DFT results

Heusler MnCu2In(110), 8.6 Å thick film by hybrid DFT (HSE06) -> density of states within about 0.2 eV of the Fermi energy 0.321 states/eV per atom, maximum site-projected spin moment 4.528 Bohr magnetons
In2Ga2PSb3 (space group R-3m) by hybrid DFT (HSE06) (remark: doubtful: it includes the strain energy of another functional's geometry) -> ΔHf 0.0 eV/atom
hexagonal Hf2Co12Si7 (space group P-6, hexagonal), Ir_Co center (4-fold site), 1/24 substitution by DFT-PBEsol -> computed ε(lowest unoccupied) − ε(highest occupied) 0.000 eV
tetragonal YZr4N4(001) (space group I4/m, tetragonal), 4.5 Å thick film by r2SCAN+D3(BJ)-ATM -> surface energy γ 1.7 J/m2
orthorhombic WCrB(001) (space group Pnma, orthorhombic), 10.6 Å thick film by hybrid DFT (HSE06) (remark: doubtful: it includes the strain energy of another functional's geometry) -> surface energy γ 3.9 J/m2
monoclinic PtPdSe2S2 (space group C2/m, monoclinic) by TPSS (remark: doubtful: it includes the strain energy of another functional's geometry) -> energy of mixing ΔE_mix (reference states: PtPdS4 and PtPdSe4, both in space group C2/m) -3.500 meV/atom
triclinic TaNbC2 (space group P-1, triclinic), neutral V_C center (site 3 of 5), relative to the pure elements, supercell of 32 atoms by hybrid DFT (HSE06) (remark: doubtful: it includes the strain energy of another functional's geometry) -> ΔEf 0.6 eV
Pd5Ni (space group R32), (10-10) surface, 5.4 Å film by vdW-DF2 -> computed band gap 0.0 eV
monoclinic mercury(II) cyanamide (HgCN2) (space group P21/c, monoclinic), Ge_N center (3-fold site), 1/16 substitution by rVV10 -> lattice parameter a 5.603 angstrom, cell parameter along the b axis 7.397 angstrom, lattice parameter c 7.009 angstrom, d_avg (doped site to nearest atom) 1.977 angstrom, change in average atomic volume 5.367 %
ZrTe (space group P-6m2), V substituting for Zr, 1 in 18 by HSE12 -> net magnetic moment of the simulation cell (spin only) 1.993 Bohr magnetons, maximum site-projected spin moment 2.624 Bohr magnetons
monoclinic Ag2ZnSiO4 (space group Pc, monoclinic), Ru_Ag center (site 2 of 2), doped with 25% ruthenium by DFT (r2SCAN) (remark: doubtful) -> maximum site-projected spin moment 1.982 Bohr magnetons
Rb2FeSe2O6 (space group R-3m) by r2SCAN+rVV10 -> computed largest energy gap near the Fermi level 1.418 eV, computed ε(lowest unoccupied) − ε(highest occupied) 1.029 eV
orthorhombic TiCo5(100) (space group Cmmm, orthorhombic), 7.0 Å thick film by DFT (r2SCAN) (remark: doubtful) -> average nearest-neighbor distance 2.431 angstrom, film thickness t from the outermost nuclear positions 5.420 angstrom, minimum nearest-neighbour distance 2.390 angstrom
monoclinic Ba3Al2Bi4 (space group C2/m, monoclinic) by DFT (r2SCAN) -> atomic volume 37 A^3/atom
PuPt (space group Cmcm) by PET-OMat-S (machine-learned potential) -> atomic volume 23 A^3/atom
tetragonal W3MoCu2Al10 (space group P4/mmm, tetragonal), neutral C_i center, relative to the pure elements, supercell of 32 atoms by DFT-PBEsol -> ΔEf 0.9 eV
monoclinic CdHg2Zn2Te5(100) (space group C2, monoclinic), 5.0 Å thick film by DFT (r2SCAN) -> ionization potential (IP) 5.3 eV
tetragonal Pt4AgCu5(101) (space group P4/mmm, tetragonal), 8.1 Å thick film by HISS (remark: doubtful: it includes the strain energy of another functional's geometry) -> surface energy γ 1.7 J/m2
Hf2TiS5Se, ultrathin sheet by hybrid DFT (HSE06) -> ionization potential (IP) 6.6 eV
orthorhombic FeBiO4 (space group Cmmm, orthorhombic), neutral H_i center, relative to the pure elements, supercell of 24 atoms by hybrid DFT (HSE06) (remark: doubtful: it includes the strain energy of another functional's geometry) -> ΔEf -1.0 eV
tetragonal W4Pt5Cu (space group P4/mmm, tetragonal) by MACE-MPA-0 (machine-learned potential) (remark: without LO-TO splitting) -> maximum zone-center phonon frequency (no LO-TO splitting) 193 cm^-1
CaHg2 (space group P6/mmm), neutral Hg-on-Ca antisite, 36-atom cell by DFT (r2SCAN) -> average outward movement of the atoms coordinating the defect site 0.003 angstrom, maximum host-atom displacement 0.104 angstrom
Zr10CrSb4As (space group C2), neutral Sb interstitial, 32-atom cell by DFT (r2SCAN) -> density of states within about 0.4 eV of the Fermi energy 0.694 states/eV per atom
trigonal Hf3NbC2Si2(11-20) (space group P3m1, trigonal), 6.4 Å thick film by optB88-vdW -> vacuum work function 3.6 eV
Ti2Se (space group C2/m), (100) surface, 13.7 Å film by hybrid DFT (HSE06) (remark: doubtful: it includes the strain energy of another functional's geometry) -> surface energy γ 1.0 J/m2
HoCo2Si2 (space group I4/mmm) by DFT-PBEsol -> atomic volume 14 A^3/atom
rhombohedral ScHf2Rh4Zn (space group R-3m, rhombohedral), Cd_Zn center, 1/4 substitution by hybrid DFT (HSE06) -> ΔE_sub 0.6 eV
orthorhombic IrRh (space group Pmmn, orthorhombic), neutral V_Ir center, supercell of 32 atoms by DFT (LDA) -> density of states within about 0.4 eV of the Fermi energy 1.156 states/eV per atom
monoclinic SrIrZnO5 (space group C2/c, monoclinic), Ga_Zn center, 1/4 substitution by DFT (r2SCAN) -> lattice parameter a 6.712 angstrom, cell parameter along the b axis 9.327 angstrom, lattice parameter c 7.293 angstrom, mean distance between the dopant and its 4 nearest neighbours 1.848 angstrom, change in average atomic volume -0.308 %
triclinic SrCaIrAuIn4 (space group P1, triclinic) by r2SCAN+SOC -> density of states within about 0.4 eV of the Fermi energy 0.433 states/eV per atom
hexagonal W3MoC4(11-20) (space group P-6m2, hexagonal), 7.2 Å thick film by optPBE-vdW -> vacuum work function 4.8 eV
orthorhombic yttrium orthoaluminate, Ge_O center (5-fold site), 1/24 substitution by vdW-DF-cx -> computed largest energy gap near the Fermi level 1.883 eV, computed ε(lowest unoccupied) − ε(highest occupied) 1.274 eV